At the r2SCAN level, B2 TiRu(100) shows a work function Φ of 3.17 eV. According to r²SCAN+rVV10, the (210) surface of Ta6ReAu [Pm-3] has a work function Φ of 4.38 eV. At the r²SCAN+rVV10 level, Cu2SeCl(102) [I-42d, #122] shows a work function Φ of 5.62 eV. According to r2SCAN, B2 ScAl(210) has a work function Φ of 3.68 eV. At the r2SCAN level, antiperovskite Sc3InN(111) shows a work function Φ of 4.24 eV. According to r2SCAN, FeCo4Ni4(211) [I4/mmm, #139] has a work function Φ of 4.47 eV. According to r2SCAN, the (114) surface of Ca2VPt7P3 [I-4m2] has a work function Φ of 4.53 eV. At the r2SCAN level, BaMg5Ga2(130) [Immm, #71] shows a work function Φ of 3.37 eV. According to r²SCAN+rVV10, Zr24P8H(001) [P2, #3] has a work function Φ of 3.41 eV. According to r2SCAN, RuIn2(211) [P4/mmm, #123] has a work function Φ of 4.35 eV. According to r2SCAN, the (10-14) surface of Sc4TeS2 [R-3m] has a work function Φ of 2.93 eV. According to r2SCAN, BiPtSe(100) [P213, #198] has a work function Φ of 4.50 eV. At the r²SCAN+rVV10 level, the (110) surface of LiSn3Te4 [Cmmm] shows a work function Φ of 4.17 eV. At the r2SCAN level, the (01-11) surface of Hf2TiN3 [P-3m1] shows a work function Φ of 3.31 eV. According to r2SCAN, Hf2Zr2O(100) [C2/m, #12] has a work function Φ of 4.08 eV. According to r2SCAN, KPt5(20-21) [P6/mmm, #191] has a work function Φ of 4.32 eV. At the PBEsol level, CuCrO4(011) [Cmcm, #63] shows a work function Φ of 6.97 eV. According to r2SCAN, PdAl4Si(11-20) [R-3m, #166] has a work function Φ of 4.46 eV. At the r2SCAN level, ZrMoAl6(113) [P4/mmm, #123] shows a work function Φ of 4.16 eV. At the r2SCAN level, the (21-31) surface of GdPt2Zn3 [P6/mmm] shows a work function Φ of 4.07 eV. According to PBEsol, Zr5NiSn3(21-30) [P63/mcm, #193] (NM calculation) has a work function Φ of 4.25 eV. At the r2SCAN level, Hf2Ni2Pd(201) [P4/mbm, #127] (NM calculation) shows a work function Φ of 3.97 eV. According to r²SCAN+rVV10, Pr2MgSb4(111) [P-4m2, #115] has a work function Φ of 4.27 eV. According to r2SCAN, RbPdCd3(010) [Imma, #74] has a work function Φ of 2.24 eV. At the r2SCAN level, Li3YPt2(01-12) [P-3m1, #164] shows a work function Φ of 3.43 eV. At the r2SCAN level, YPt2In(11-20) [P63/mmc, #194] shows a work function Φ of 3.97 eV. According to r2SCAN, ZnZr6N3(30-1) [P21/m, #11] has a work function Φ of 3.87 eV. According to r2SCAN, Co2MnSn(110) [Fm-3m, #225] has a work function Φ of 4.48 eV. According to PBEsol, ZrFeP(101) [Pnma, #62] (NM calculation) has a work function Φ of 3.46 eV. At the r2SCAN level, the (112) surface of NbW7 [P4/mmm] shows a work function Φ of 4.75 eV. At the r2SCAN level, Ti3Nb2Ge3(0001) [P63/mcm, #193] shows a work function Φ of 3.49 eV. At the r²SCAN+rVV10 level, the (101) surface of NaLiBi [Pmmn] shows a work function Φ of 3.38 eV.